Formula, Space group, Case, Method, Remark, Result, experiment
Ga3SiCN3, "Pmn2_1, orthorhombic", temperature: 300, r2SCAN, -, lattice thermal conductivity κL in the c direction at room temperature from the phonon BTE with the r2SCAN functional 123.27 W m-1 K-1, -
Zr2Ni, I4/mmm, (110) surface, r2SCAN, -, work function φ 3.67 eV, -
Sc3S4, "I4/mmm, tetragonal", -, r2SCAN, -, "minimum over directions of the r2SCAN phonon-limited resistivity ρ at room temperature 23.85 μΩ-cm; resistivity ratio of the least conductive to the most conductive direction at the r2SCAN level 1.26; electrical resistivity due to phonon scattering at 77 K, calculated with Ziman's formula and the r2SCAN functional 2.23 μΩ-cm; temperature coefficient of the phonon-limited resistivity at room temperature in r2SCAN 0.401 % per K; r2SCAN Drude scattering time τ at room temperature 14.5 fs; plasma energy ħω_p (r2SCAN) 3.62 eV", -
Ti10In3Sb3, P-62m, (10-10) surface, r2SCAN, -, surface energy σ 1.49 J/m^2, -
YZrFe4, "F-43m, cubic", -, r2SCAN, -, mean atomic volume 15.8 Å³ per atom, -
Ni5B3, "I4/mcm, tetragonal", "(112) slab, without spin polarization", r2SCAN, -, surface energy σ 2.32 J/m^2, -
HfMoO4, "Cmmm, orthorhombic", -, r2SCAN, the magnetic order is undecided, largest site-resolved magnetic moment 1.16 μ_B; magnetisation μ0M 0.32 T; ferromagnetic stabilization energy relative to the lowest competing magnetic order 2 meV per magnetic atom, -
MgCoF6, "R-3, rhombohedral", -, HSEsol, -, calculated min. direct gap 3.09 eV; mass per unit volume 3.24 g cm⁻³; energy relative to the most stable decomposition products 47 meV atom⁻¹, -
La5B4N9, "Pbcm, orthorhombic", -, r2SCAN, -, mass per unit volume 6.01 g cm⁻³; energy relative to the most stable decomposition products 3 meV atom⁻¹; atomization energy per atom 6.43 eV/atom, "La5B4N9 (orthorhombic): density 6 g/cm³ (single crystal, X-ray density)"
Th6Sn2As, "P-62m, hexagonal", -, r2SCAN, -, mass per unit volume 10.36 g cm⁻³; energy relative to the most stable decomposition products 140 meV atom⁻¹; atomization energy per atom 5.56 eV/atom; total DOS at the Fermi energy 1.03 per eV per atom, -
CuPtO2, "Pmna, orthorhombic", -, r2SCAN, -, largest site-resolved magnetic moment 0.58 μ_B; magnetisation μ0M 0.00 T; ferromagnetic stabilization energy relative to the lowest competing magnetic order -33 meV per magnetic atom, -
Ho4Cd, "I4/mmm, tetragonal", -, "r²SCAN, for the best-conducting or the mean polarisation", above a zero of ε1 at 2.32 eV that is too damped to count, energy of the lowest-lying plasmon mode for the most conducting or the mean polarization 12.73 eV, -